Simulation summary

Compound; Symmetry; System; Method; Remark; E_form [eV]
C15 KBi2; -; Bi_i^{×}, 24-atom cell, Bi-rich; DFT-PBE; doubtful: the k-mesh, or the interpolation on it, may be too coarse; 2.05
rhombohedral ZrSi5C6; #146; Si_C^{×} (site 2 of 4), 24-atom cell, from the pure elements; DFT-PBE; -; 3.12
orthorhombic ordered Cd0.25Hg0.75Te; #25; Te_i^{×}, 32-atom cell, from the pure elements; DFT (LDA); doubtful: it includes the strain energy of another functional's geometry; 1.38
rhombohedral LiPF6; #148; Li_i^{×}, under +3% of biaxial strain in the (0001) plane (on the ordered crystal's own axes), 32-atom cell, from the pure elements; MS2; doubtful: it includes the strain energy of another functional's geometry; 0.33
orthorhombic ordered Sn0.5Ge0.5O2; #31; V_O^{×} (next to 2 Ge and 1 Sn), 24-atom cell, from the pure elements; MACE-MPA-0 (machine-learned potential); -; 4.29
phi-AgIn2; -; V_Ag^{×}, 24-atom cell, Ag-rich; PET-OMAD-S (machine-learned potential); -; 0.41
CdHgSeTe; P3m1; neutral Se vacancy, 36-atom cell, from the pure elements; DFT-PBEsol; -; 1.95
full-Heusler LiPd2Ge; -; Li_Pd^{×}, 32-atom cell, from the pure elements; r2SCAN+D3(BJ); -; 0.09
monoclinic ordered Ge1.5Si1.5N4; #6; V_Ge^{×} (site 1 of 3), 28-atom cell, from the pure elements; PET-OMat-S (machine-learned potential); -; 8.75
tetragonal ordered Sn0.25Si0.25Ge0.5; #115; Si_i^{×}, 32-atom cell, from the pure elements; PET-MAD-S 1.6 (machine-learned potential); -; 3.40
rhombohedral Al2CS; #160; V_S^{×}, under -2% of biaxial strain in the (0001) plane (on the ordered crystal's own axes), 28-atom cell, from the pure elements; DFT-PBEsol; doubtful: it includes the strain energy of another functional's geometry; 3.08
SnSi2; I4/mmm; neutral Si vacancy, 27-atom cell, Sn-rich; DFT (LDA); doubtful: it includes the strain energy of another functional's geometry; 0.73
cubic SrTiO3; Pm-3m; neutral Ti vacancy, 40-atom cell, from the pure elements; SevenNet-l3i5+D3(BJ) (machine-learned potential); -; 14.81
InGaAl2O6; P1; neutral O vacancy (next to 2 Ga and 1 In), 30-atom cell, from the pure elements; DFT-PBEsol; doubtful: it relaxed to a cell whose proportions differ from the given one's by over 8%; 2.88
cubic TiRh3; #221; V_Ti^{×}, 32-atom cell, Ti-rich; PET-OMat-S (machine-learned potential); -; 4.55
rhombohedral BiSb; #160; V_Bi^{×}, 32-atom cell, Bi-rich; DFT-PBEsol; -; 1.77
tetragonal GeSi2N4; #122; V_Si^{×}, 28-atom cell, from the pure elements; PET-OMat-S (machine-learned potential); -; 10.23
orthorhombic BaPbS2O8; #26; V_S^{×} (site 2 of 2), 24-atom cell, from the pure elements; SCAN; doubtful: it includes the strain energy of another functional's geometry; 9.54
gamma-MgH2; -; V_H^{×}, 24-atom cell, H-rich; DFT-r2SCAN; -; 1.45
monoclinic Cd2ZnSe2Te; #8; V_Se^{×} (next to 1 Cd and 3 Zn), 36-atom cell, from the pure elements; SevenNet-l3i5+D3(BJ) (machine-learned potential); -; 2.92
tetragonal Cu8O3S; #111; V_O^{×} (site 2 of 2), 24-atom cell, from the pure elements; SevenNet-0+D3(BJ) (machine-learned potential); doubtful: it relaxed to a cell whose proportions differ from the given one's by over 8%; 2.08
monoclinic Pb4SnS2Te3; #12; S_Pb^{×} (next to 6 Te), 30-atom cell, from the pure elements; DFT-PBEsol; -; 1.98
tetragonal Mg2SnSiN4; #82; Sn_Mg^{×} (site 1 of 2), 32-atom cell, from the pure elements; PET-OMat-S+D3(BJ) (machine-learned potential); -; 4.28
tetragonal Pb2CdSn3Te6; #123; Cd_Te^{×} (next to 1 Cd, 1 Pb and 4 Sn), 24-atom cell, from the pure elements; DFT-PBEsol; -; 1.33
rhombohedral Na2Li4InSb; #166; Sb_Li^{×} (next to 3 In, 6 Li, 4 Na and 1 Sb), 32-atom cell, from the pure elements; PET-MAD-S 1.6 (machine-learned potential); -; -0.55
trigonal La2Y2Lu2O9; #156; Cu_i^{×}, 45-atom cell, from the pure elements; DFT-r2SCAN; doubtful: it includes the strain energy of another functional's geometry; 3.96
trigonal ordered Ge0.25Si0.75; #156; V_Si^{×} (next to 1 Ge and 3 Si), 72-atom cell, Si-rich; DFT-PBE; doubtful: it includes the strain energy of another functional's geometry; 2.87
orthorhombic PbSnS2; #38; V_S^{×} (5-fold site), 24-atom cell, from the pure elements; DFT (LDA); -; 2.20
Ga2SeS; P63mc; neutral Se vacancy, under -1.5% of biaxial strain in the (0001) plane, 32-atom cell, from the pure elements; PET-OMat-S+D3(BJ) (machine-learned potential); -; 2.39
trigonal ScInAlN3; #156; V_In^{×}, 24-atom cell, from the pure elements; DFT-PBE; doubtful: it includes the strain energy of another functional's geometry; 3.49
YSeH; P-6m2; neutral Li interstitial, 24-atom cell, from the pure elements; LAK; doubtful: it includes the strain energy of another functional's geometry; 1.56
cubic ordered AlSb0.25As0.75; #215; V_Sb^{×}, 32-atom cell, from the pure elements; MACE-MPA-0+D3(BJ) (machine-learned potential); -; 2.50